crystal; symmetry; method; modulus of elasticity in shear [GPa]; elastic modulus (E) [GPa]
Co₅Ir₂Pd₈; P1̄; DFT (r2SCAN); 83; 217
Hf₂Pd₄Pt₉; P6₃/mcm; DFT (r2SCAN); 75; 203
CsMo₆S₁₂; P1̄; DFT (r2SCAN); 15; 39
indium(III) phosphate (InPO₄); Imma; DFT (r2SCAN); 48; 123
CsTa₃W₄SnSb₂; C2/m; r2SCAN+rVV10; 35; 91
CsNb₁₆Si₄Te₁₆; I4/m; r2SCAN+rVV10; 14; 36
La₃ThNb₈Al₁₆; I4/mmm; DFT (r2SCAN); 64; 160
ZrZn3Al2; P4/mmm; DFT (LDA); 65; 163
Ti2Co2GeTe; I-42d; DFT (r2SCAN); 90; 228
Zn6Ni23FeO30; Cm; r2SCAN+U; 98; 254
Bi2Zr6O15; P-1; DFT (r2SCAN); 63; 162
Y₂Cu₅Be₂Al₃; P2/m; DFT (r2SCAN); 71; 176
Cs₂KCrF₆; Fm3̄m; r2SCAN+U; 21; 53
dysprosium digermanate (Dy₂Ge₂O₇); P4₁2₁2; DFT (PBEsol); 58; 155
NaAu₃Hf₂O₆; C2/m; DFT (r2SCAN); 37; 99
Be₂InPN₄; I4̄2m; r2SCAN+rVV10; 131; 324